When the reaction Hf(OtBu)4 → C16H35HfO4* + H* (by C-H scission; Hf(OtBu)4 = tetrakis(tert-butoxo)hafnium) at a full inhibitor layer of butanal (bound by butanal → C4H7O* + ½ H2; 4.0 per nm²) on bare W(110) (1.48 nm² cell, gas at 10 Pa) is calculated with transition-state theory on r²SCAN+rVV10 (remark: not checked against measurements; assumes that the H is carried off; with estimated vibrations), the log10 of the net rate per site in s⁻¹ at 150 °C, for this reaction in the absence of competing ones is -26.2, the log10 of the net rate per site in s⁻¹ at 250 °C, for this reaction in the absence of competing ones is -22.6 and the log10 of the net rate per site in s⁻¹ at 350 °C, for this reaction in the absence of competing ones is -20.1.